Calculated properties

crystal, space group, functional, magnetic moment per atom [μB per atom]
HgBO2, "P21/c, monoclinic", r²SCAN+rVV10, 0.00
double perovskite La2FeCrO6, "P21/c, monoclinic", r2SCAN, 0.20
La13Rh4Sb9Te4, "R3, rhombohedral", PBEsol, 0.00
Ra2P2PoS5, "P-1, triclinic", r²SCAN+D4, 0.00
KCuSb2TeSe3, "Cmcm, orthorhombic", r²SCAN+rVV10, 0.00
MgV2F6, "P21, monoclinic", r²SCAN+U, 0.00
Pb2HgF6, "P-62c, hexagonal", r²SCAN+rVV10, 0.00
RbCuCl2, "C2/c, monoclinic", r²SCAN+rVV10, 0.00